{"formula": "Ba2PuO5", "sg": "C2/c", "xc": "r2SCAN+U", "field gradient Vzz (Ba) [×10²¹ V/m²]": 10.9, "field gradient's asymmetry (Ba)": 0.47, "quadrupole coupling size (Ba) [MHz]": 61.9, "highest NQR line (Ba) [MHz]": 32.1}
{"formula": "GaPd2Sb", "sg": "No. 14", "xc": "r2SCAN", "field gradient Vzz (Ga) [×10²¹ V/m²]": -5.59, "field gradient's asymmetry (Ga)": 0.65, "quadrupole coupling size (Ga) [MHz]": 23.1, "highest NQR line (Ga) [MHz]": 12.3, "field gradient Vzz (Sb) [×10²¹ V/m²]": -9.59, "field gradient's asymmetry (Sb)": 0.50}
{"formula": "Zn4Cu2Sr9O14", "sg": "No. 12", "xc": "r2SCAN", "field gradient Vzz (Cu) [×10²¹ V/m²]": -10.6, "field gradient's asymmetry (Cu)": 0.07, "quadrupole coupling size (Cu) [MHz]": 56.6, "highest NQR line (Cu) [MHz]": 28.3}
{"formula": "InZnPd", "sg": "No. 63", "xc": "r2SCAN", "field gradient Vzz (Pd) [×10²¹ V/m²]": -2.16, "field gradient's asymmetry (Pd)": 0.11, "quadrupole coupling size (Pd) [MHz]": 34.4, "highest NQR line (Pd) [MHz]": 10.3, "field gradient Vzz (Zn) [×10²¹ V/m²]": 8.48, "field gradient's asymmetry (Zn)": 0.32}
{"formula": "La3MoO7", "sg": "P212121", "xc": "r2SCAN+U", "field gradient Vzz (Mo) [×10²¹ V/m²]": -1.85, "field gradient's asymmetry (Mo)": 0.53, "quadrupole coupling size (Mo) [MHz]": 0.986, "highest NQR line (Mo) [MHz]": 0.282}
{"formula": "Al2MgH8", "sg": "No. 164", "xc": "r2SCAN+rVV10", "field gradient Vzz (Mg) [×10²¹ V/m²]": -0.101, "field gradient's asymmetry (Mg)": 0.00, "quadrupole coupling size (Mg) [MHz]": 0.486, "highest NQR line (Mg) [MHz]": 0.146, "field gradient Vzz (Al) [×10²¹ V/m²]": -2.43, "field gradient's asymmetry (Al)": 0.00}
{"formula": "CeRh3B", "sg": "Pm-3m", "xc": "r2SCAN", "field gradient Vzz (Ce) [×10²¹ V/m²]": 0.00, "field gradient Vzz (Rh) [×10²¹ V/m²]": -7.71, "field gradient's asymmetry (Rh)": 0.00, "field gradient Vzz (B) [×10²¹ V/m²]": 0.00}
{"formula": "Ga2Ni2Mg", "sg": "No. 127", "xc": "r2SCAN", "field gradient Vzz (Mg) [×10²¹ V/m²]": 2.53, "field gradient's asymmetry (Mg)": 0.00, "quadrupole coupling size (Mg) [MHz]": 12.2, "highest NQR line (Mg) [MHz]": 3.65, "field gradient Vzz (Ni) [×10²¹ V/m²]": 1.80, "field gradient's asymmetry (Ni)": 0.50}
{"formula": "Sn2AlLa", "sg": "No. 123", "xc": "r2SCAN", "field gradient Vzz (La) [×10²¹ V/m²]": 0.45, "field gradient's asymmetry (La)": 0.00, "quadrupole coupling size (La) [MHz]": 2.27, "highest NQR line (La) [MHz]": 0.486, "field gradient Vzz (Al) [×10²¹ V/m²]": 1.93, "field gradient's asymmetry (Al)": 0.00}
{"formula": "RhCdLa2O6", "sg": "No. 14", "xc": "r2SCAN", "field gradient Vzz (La) [×10²¹ V/m²]": -13.2, "field gradient's asymmetry (La)": 0.42, "quadrupole coupling size (La) [MHz]": 65.7, "highest NQR line (La) [MHz]": 13.8, "field gradient Vzz (Cd) [×10²¹ V/m²]": -3.89, "field gradient's asymmetry (Cd)": 0.38}
{"formula": "Sn4Pd3MgSr2", "sg": "No. 115", "xc": "r2SCAN", "field gradient Vzz (Sr) [×10²¹ V/m²]": 2.83, "field gradient's asymmetry (Sr)": 0.14, "quadrupole coupling size (Sr) [MHz]": 20.9, "highest NQR line (Sr) [MHz]": 3.47, "field gradient Vzz (Mg) [×10²¹ V/m²]": -0.30, "field gradient's asymmetry (Mg)": 0.00}
{"formula": "Al2CuRh4Sc", "sg": "No. 123", "xc": "r2SCAN", "field gradient Vzz (Sc) [×10²¹ V/m²]": -0.07, "field gradient's asymmetry (Sc)": 0.00, "quadrupole coupling size (Sc) [MHz]": 0.390, "highest NQR line (Sc) [MHz]": 0.084, "field gradient Vzz (Rh) [×10²¹ V/m²]": -3.37, "field gradient's asymmetry (Rh)": 0.42}
{"formula": "Mo2Rb3Cl9", "sg": "No. 194", "xc": "r2SCAN+U+rVV10", "field gradient Vzz (Mo) [×10²¹ V/m²]": -0.128, "field gradient's asymmetry (Mo)": 0.15, "quadrupole coupling size (Mo) [MHz]": 0.068, "highest NQR line (Mo) [MHz]": 0.020}
{"formula": "InTlGe2Cl8", "sg": "No. 2", "xc": "r2SCAN+rVV10", "field gradient Vzz (Ge) [×10²¹ V/m²]": -13.1, "field gradient's asymmetry (Ge)": 0.51, "quadrupole coupling size (Ge) [MHz]": 62.0, "highest NQR line (Ge) [MHz]": 10.1}
{"formula": "PdIrNb14", "sg": "No. 65", "xc": "r2SCAN", "field gradient Vzz (Pd) [×10²¹ V/m²]": 7.74, "field gradient's asymmetry (Pd)": 0.65, "quadrupole coupling size (Pd) [MHz]": 124, "highest NQR line (Pd) [MHz]": 34.6}
{"formula": "Mg3IrPt2In3", "sg": "P-62m", "xc": "r2SCAN", "field gradient Vzz (Mg) [×10²¹ V/m²]": -0.48, "field gradient's asymmetry (Mg)": 0.33, "quadrupole coupling size (Mg) [MHz]": 2.30, "highest NQR line (Mg) [MHz]": 0.675, "field gradient Vzz (In) [×10²¹ V/m²]": -11.1, "field gradient's asymmetry (In)": 0.33}
{"formula": "FrAsBrF3", "sg": "No. 12", "xc": "r2SCAN", "field gradient Vzz (Fr) [×10²¹ V/m²]": -8.78, "field gradient's asymmetry (Fr)": 0.96, "field gradient Vzz (As) [×10²¹ V/m²]": -25.0, "field gradient's asymmetry (As)": 0.05, "quadrupole coupling size (As) [MHz]": 188, "highest NQR line (As) [MHz]": 94.1}
{"formula": "Mo2CrKO8", "sg": "No. 164", "xc": "r2SCAN+U", "field gradient Vzz (K) [×10²¹ V/m²]": -2.70, "field gradient's asymmetry (K)": 0.00, "quadrupole coupling size (K) [MHz]": 3.93, "highest NQR line (K) [MHz]": 1.97, "field gradient Vzz (Cr) [×10²¹ V/m²]": -0.33, "field gradient's asymmetry (Cr)": 0.18}
{"formula": "Pt3Pd4Ti", "sg": "No. 71", "xc": "r2SCAN", "field gradient Vzz (Ti) [×10²¹ V/m²]": 1.24, "field gradient's asymmetry (Ti)": 0.12, "quadrupole coupling size (Ti) [MHz]": 7.42, "highest NQR line (Ti) [MHz]": 1.59}
{"formula": "LaPdPtSb2", "sg": "P4/nmm", "xc": "r2SCAN", "field gradient Vzz (La) [×10²¹ V/m²]": 1.58, "field gradient's asymmetry (La)": 0.00, "quadrupole coupling size (La) [MHz]": 7.85, "highest NQR line (La) [MHz]": 1.68, "field gradient Vzz (Pd) [×10²¹ V/m²]": -1.61, "field gradient's asymmetry (Pd)": 0.00}
{"formula": "C7H6BNO2", "sg": "No. 14", "xc": "r2SCAN+rVV10", "field gradient Vzz (B) [×10²¹ V/m²]": 3.02, "field gradient's asymmetry (B)": 0.36, "quadrupole coupling size (B) [MHz]": 2.97, "highest NQR line (B) [MHz]": 1.51, "field gradient Vzz (N) [×10²¹ V/m²]": -6.87, "field gradient's asymmetry (N)": 0.24}
{"formula": "Ga2AlSn", "sg": "R-3m", "xc": "r2SCAN", "field gradient Vzz (Ga) [×10²¹ V/m²]": -7.46, "field gradient's asymmetry (Ga)": 0.00, "quadrupole coupling size (Ga) [MHz]": 30.9, "highest NQR line (Ga) [MHz]": 15.4, "field gradient Vzz (Al) [×10²¹ V/m²]": -1.07, "field gradient's asymmetry (Al)": 0.00}
{"formula": "Cu3Ba2O4Cl2", "sg": "No. 139", "xc": "r2SCAN+U", "field gradient Vzz (Ba) [×10²¹ V/m²]": -2.31, "field gradient's asymmetry (Ba)": 0.01, "quadrupole coupling size (Ba) [MHz]": 13.2, "highest NQR line (Ba) [MHz]": 6.60, "field gradient Vzz (O) [×10²¹ V/m²]": 8.39, "field gradient's asymmetry (O)": 0.59}
{"formula": "C10H8BrNO3", "sg": "P21", "xc": "r2SCAN+rVV10", "field gradient Vzz (N) [×10²¹ V/m²]": 3.04, "field gradient's asymmetry (N)": 0.28, "quadrupole coupling size (N) [MHz]": 1.50, "highest NQR line (N) [MHz]": 1.23, "field gradient Vzz (Br) [×10²¹ V/m²]": 79.2, "field gradient's asymmetry (Br)": 0.11}
{"formula": "SnY6P2Te3", "sg": "No. 12", "xc": "r2SCAN+rVV10", "field gradient Vzz (Sn) [×10²¹ V/m²]": 1.27, "field gradient's asymmetry (Sn)": 0.86, "field gradient Vzz (P) [×10²¹ V/m²]": -0.60, "field gradient's asymmetry (P)": 0.29}
{"formula": "SnHg3O2F6", "sg": "No. 164", "xc": "r2SCAN+rVV10", "field gradient Vzz (F) [×10²¹ V/m²]": 11.3, "field gradient's asymmetry (F)": 0.24}
{"formula": "NbLaSr2O6", "sg": "No. 14", "xc": "r2SCAN", "field gradient Vzz (Sr) [×10²¹ V/m²]": -5.48, "field gradient's asymmetry (Sr)": 0.37, "quadrupole coupling size (Sr) [MHz]": 40.4, "highest NQR line (Sr) [MHz]": 6.66, "field gradient Vzz (La) [×10²¹ V/m²]": 5.44, "field gradient's asymmetry (La)": 0.63}
{"formula": "Ga3Au2Ca2", "sg": "No. 12", "xc": "r2SCAN", "field gradient Vzz (Ca) [×10²¹ V/m²]": -1.28, "field gradient's asymmetry (Ca)": 0.80, "quadrupole coupling size (Ca) [MHz]": 1.27, "highest NQR line (Ca) [MHz]": 0.253}
{"formula": "PtCuSr2O6", "sg": "No. 87", "xc": "r2SCAN+U", "field gradient Vzz (Sr) [×10²¹ V/m²]": -4.52, "field gradient's asymmetry (Sr)": 0.00, "quadrupole coupling size (Sr) [MHz]": 33.3, "highest NQR line (Sr) [MHz]": 5.55, "field gradient Vzz (Cu) [×10²¹ V/m²]": -15.3, "field gradient's asymmetry (Cu)": 0.00}
{"formula": "Sn3Mg", "sg": "No. 139", "xc": "r2SCAN", "field gradient Vzz (Mg) [×10²¹ V/m²]": 0.07, "field gradient's asymmetry (Mg)": 0.00, "quadrupole coupling size (Mg) [MHz]": 0.332, "highest NQR line (Mg) [MHz]": 0.100}
{"formula": "KFeF3", "sg": "Cmmm", "xc": "r2SCAN+U", "field gradient Vzz (K) [×10²¹ V/m²]": -0.52, "field gradient's asymmetry (K)": 0.05, "quadrupole coupling size (K) [MHz]": 0.763, "highest NQR line (K) [MHz]": 0.382, "field gradient Vzz (Fe) [×10²¹ V/m²]": 20.7, "field gradient's asymmetry (Fe)": 0.04}
{"formula": "C11H9CdN7O4", "sg": "No. 2", "xc": "r2SCAN+rVV10", "field gradient Vzz (Cd) [×10²¹ V/m²]": -5.02, "field gradient's asymmetry (Cd)": 0.70}